DFT results

## YTlGeBr6(11-20) surface [P312], thickness t = 3.6 Å
HSE results
remark: doubtful: the cell's symmetry or starting geometry may have kept it from a lower structure
computed Eg: 3.56 eV

## SrLa2(10-10) surface [P-3m1], thickness t = 9.8 Å
HSE12s results
computed Eg: 0.00 eV

## Sn2SbTe4 [Fdd2]
GGA-PBEsol results
computed Eg: 0.00 eV

## Ag4CuAl3(110) surface [P2/m], thickness t = 9.8 Å
r²SCAN results
computed Eg: 0.00 eV

## NbCuSn(010) surface [Pnma], thickness t = 5.8 Å
GGA-PBEsol results
computed Eg: 0.00 eV

## MgZn2SSe2 [I-4m2]
HSE03 results
computed Eg: 2.77 eV

## Fe2Co3Pd3 [P-1]
HSE results
computed Eg: 0.00 eV

## YMoN3 [C2/c], (001) surface, 8.6 Å film
N12 results
computed Eg: 1.40 eV

## YCo2Ge2 [P4/nmm], (100) surface, 8.0 Å film
SG4 results
computed Eg: 0.00 eV

## ZnAlPS [R3m]
HISS results
computed Eg: 3.37 eV

## RbKCdSi [Amm2]
HSE results
computed Eg: 0.49 eV

## Li2MgZrS4 [P2/m]
HSE results
computed Eg: 1.75 eV

## Ni2Zn2Ge, (10-10) film, about 14 Å thick (on the ordered crystal's own axes)
HSE results
computed Eg: 0.00 eV

## W2Pt4Ni3, (100) film, slab thickness of about 8 Å, indexed in the ordered cell, Ni atoms nearest the surface replaced with Cu
HSE03 results
computed Eg: 0.00 eV

## HfNb2Mo(110) surface [P4/mmm], thickness t = 6.8 Å
LDA results
computed Eg: 0.00 eV

## Nb2PdPtGe2 [Pmc21]
r2SCAN+SOC results
computed Eg: 0.00 eV

## Mg2Pd4Sn3(110) surface [C2/m], thickness t = 7.8 Å
HSE results
computed Eg: 0.00 eV

## TiNiAl2(110) surface [P4/mmm], thickness t = 4.0 Å
PBEsol+SOC results
computed Eg: 0.00 eV

## ZrTiSn, (001) film, film thickness ~8 Å, plane indexed on the ordered lattice
HSE12 results
computed Eg: 0.00 eV

## Cd3Zn2S5(100) surface [C2], thickness t = 8.9 Å
r²SCAN results
computed Eg: 1.71 eV

## Sc2V2O7 [C2/m]
HISS results
remark: doubtful: the cells may differ in a second way, such as a distortion that only some of them made, so their differences needn't come from the stated change
computed Eg: 1.63 eV

## BaCaZn, (100) film, about 14 Å thick (on the ordered crystal's own axes), with Cd for the outermost Ca
GGA-PBEsol results
computed Eg: 0.00 eV

## LaPtPdIn(10-10) surface [P63mc], thickness t = 12.0 Å
HSE results
computed Eg: 0.00 eV

## Sr2AsI, (11-20) film, about 9 Å thick (on the ordered crystal's own axes), with Sb for the outermost As
HSE results
computed Eg: 1.63 eV